Calculated properties

Task: estimate the r2SCAN result for a Zn atom (bonded to 4 O; 2.27 Å from the defect) at interstitial H (charge -1; as H on metal; nearest metals Zn at 1.7 Å, In at 1.9 Å, Zn at 2.3 Å, Zn at 2.9 Å and Ga at 3.1 Å) in amorphous 1:1:2 indium-gallium-zinc oxide (remark: not checked against measurements; a learned potential made the glass; usually not the lowest form at this charge; includes a lasting rearrangement of the glass; without the cell's charged background, about 0.2 eV higher per unit of positive charge; with the core hole its sign may differ).
Answer: initial-state Zn 1s binding-energy shift (relative to its element's mean in the defect-free film) 0.32 eV and initial-state Zn 1s binding-energy shift (relative to the same atom without the defect) -0.25 eV

Task: estimate the r2SCAN result for a Zn atom (bonded to 4 O; 3.40 Å from the defect) (the lower in shift of 2 such) at interstitial H (charge -1; as a hydroxyl; nearest metals Zn at 2.4 Å, Zn at 2.4 Å, Ga at 2.7 Å, In at 3.0 Å and Zn at 3.4 Å) in a-InGaZnO4 at a low density of 5.24 g/cm³ (remark: not checked against measurements; a learned potential made the glass; metals trap two of the electrons, and in HSE06 such forms are almost never as stable as charge +1; includes a lasting rearrangement of the glass; without the cell's charged background, about 0.2 eV higher per unit of positive charge; with the core hole its sign may differ).
Answer: initial-state Zn 1s binding-energy shift (relative to its element's mean in the defect-free film) -0.29 eV and initial-state Zn 1s binding-energy shift (relative to the same atom without the defect) -0.21 eV

Task: estimate the r2SCAN result for a Zn atom (bonded to 4 O; 2.46 Å from the defect) at an O vacancy holding one H (charge +1; as H on metal; the missing O was bonded to 1 In and 3 Zn; nearest metals Zn at 1.7 Å, In at 2.2 Å, Zn at 2.4 Å, Zn at 2.5 Å and In at 3.3 Å) in non-crystalline In-Zn oxide of metal composition In:Zn = 1:1 (remark: not checked against measurements; a learned potential made the glass; without the cell's charged background, about 0.2 eV higher per unit of positive charge; with the core hole its sign may differ).
Answer: initial-state Zn 1s binding-energy shift (relative to its element's mean in the defect-free film) 0.22 eV and initial-state Zn 1s binding-energy shift (relative to the same atom without the defect) 0.47 eV

Task: estimate the r2SCAN result for a Zn atom (bonded to 4 O; 3.27 Å from the defect) at an O vacancy holding two H (charge +2; as one H on metal and a hydroxyl; the missing O was bonded to 1 Ga and 2 Zn; nearest metals Ga at 1.8 Å, Zn at 1.9 Å, Zn at 2.9 Å, Ga at 3.3 Å and Zn at 3.4 Å) in amorphous In-Ga-Zn oxide (In:Ga:Zn = 1:1:4) (remark: not checked against measurements; a learned potential made the glass; without the cell's charged background, about 0.2 eV higher per unit of positive charge; with the core hole its sign may differ).
Answer: initial-state Zn 1s binding-energy shift (relative to its element's mean in the defect-free film) 0.00 eV and initial-state Zn 1s binding-energy shift (relative to the same atom without the defect) 0.10 eV

Task: estimate the r2SCAN result for a Zn atom (bonded to 4 O; 3.84 Å from the defect) at an O vacancy holding one H (charge -1; as H on metal; the missing O was bonded to 2 Ga and 2 Zn; nearest metals Ga at 1.5 Å, Ga at 1.6 Å, Zn at 1.9 Å, Zn at 2.4 Å and Zn at 2.9 Å) in non-crystalline Ga-Zn oxide of metal composition Ga:Zn = 1:1 (remark: not checked against measurements; a learned potential made the glass; metals trap two of the electrons, and in HSE06 such forms are almost never as stable as charge +1; without the cell's charged background, about 0.2 eV higher per unit of positive charge; with the core hole its sign may differ).
Answer: initial-state Zn 1s binding-energy shift (relative to its element's mean in the defect-free film) -0.03 eV and initial-state Zn 1s binding-energy shift (relative to the same atom without the defect) -0.09 eV

Q: What does r2SCAN give for a Zn atom (bonded to 5 O; to 4 O without the defect; 2.15 Å from the defect) at an O vacancy (charge +2; the missing O was bonded to 2 In and 2 Zn; nearest metals Zn at 2.1 Å, In at 2.4 Å, In at 2.5 Å, Zn at 2.5 Å and In at 3.2 Å) in amorphous In-Ga-Zn oxide (In:Ga:Zn = 3:1:2) (remark: not checked against measurements; a learned potential made the glass; without the cell's charged background, about 0.2 eV higher per unit of positive charge; with the core hole its sign may differ)?
A: The initial-state Zn 1s binding-energy shift (relative to its element's mean in the defect-free film) is 0.46 eV and the initial-state Zn 1s binding-energy shift (relative to the same atom without the defect) is 0.31 eV.

Q: What does r2SCAN give for a Zn atom (bonded to 4 O; 3.27 Å from the defect) at interstitial H (charge +1; as a hydroxyl; nearest metals Zn at 2.5 Å, Zn at 2.7 Å, Zn at 2.8 Å, Ga at 2.8 Å and Ga at 3.1 Å) in non-crystalline Ga-Zn oxide of metal composition Ga:Zn = 1:2 (remark: not checked against measurements; a learned potential made the glass; includes a lasting rearrangement of the glass; without the cell's charged background, about 0.2 eV higher per unit of positive charge; with the core hole its sign may differ)?
A: The initial-state Zn 1s binding-energy shift (relative to its element's mean in the defect-free film) is -0.28 eV and the initial-state Zn 1s binding-energy shift (relative to the same atom without the defect) is -0.11 eV.

Q: What does r2SCAN give for a Zn atom (bonded to 4 O; to 3 O without the defect; 3.98 Å from the defect) at an O vacancy (charge 0; the missing O was bonded to 1 Ga and 3 Zn; nearest metals Zn at 1.4 Å, Zn at 1.6 Å, Zn at 2.0 Å, Ga at 2.5 Å and Zn at 2.9 Å) in amorphous 1:3:6 indium-gallium-zinc oxide (remark: not checked against measurements; a learned potential made the glass; with the core hole its sign may differ)?
A: The initial-state Zn 1s binding-energy shift (relative to its element's mean in the defect-free film) is -0.08 eV and the initial-state Zn 1s binding-energy shift (relative to the same atom without the defect) is -0.36 eV.